* Ir4ZnGa3 (P4/mmm, #123): SCAN+rVV10 average DOS within approximately ±0.2 eV of the Fermi level 0.142 states/eV per atom
* Zr4RhCo3 (P4/mmm, #123): PBEsol average DOS within approximately ±0.2 eV of the Fermi level 1.049 states/eV per atom
* CaAg2Ge2 (I4/mmm, #139), biaxially strained by +1.5% in the (001) plane: TM (remark: doubtful: the cell isn't fully relaxed) average DOS within approximately ±0.2 eV of the Fermi level 0.290 states/eV per atom, strain energy 3.895 meV/atom, average of the two in-plane principal stresses (tension taken as positive) 1.338 GPa
* Rh8Cu (I4/mmm, #139): MS-B86bl average DOS within approximately ±0.2 eV of the Fermi level 1.611 states/eV per atom
* PdPtSi2 (P4mm, #99), uniaxial [100] strain of +1%: HSE06 average DOS within approximately ±0.2 eV of the Fermi level 0.132 states/eV per atom, strain energy 0.159 meV/atom, uniaxial stress (tension positive) 0.465 GPa
* Hf2PtNiSi4 (Pm), -1.5% biaxial strain in the (001) plane: r²SCAN average DOS within approximately ±0.2 eV of the Fermi level 0.247 states/eV per atom, strain energy 4.941 meV/atom, average of the two in-plane principal stresses (tension taken as positive) -3.526 GPa
* Nb6NiPt (Pm-3): r²SCAN average DOS within approximately ±0.2 eV of the Fermi level 1.100 states/eV per atom, G_Hill 87.89 GPa, Hill Young's modulus EH 230.6 GPa, stiffness matrix element C11 384.7 GPa, stiffness matrix element C12 113.6 GPa, stiffness matrix element C44 65.32 GPa
* Zr4FeCu3 (P4/mmm, #123): PBEsol+SOC average DOS within approximately ±0.2 eV of the Fermi level 1.138 states/eV per atom, maximum atom-resolved spin moment 1.042 Bohr magnetons, maximum absolute m_orb over all atomic sites 0.028 Bohr magnetons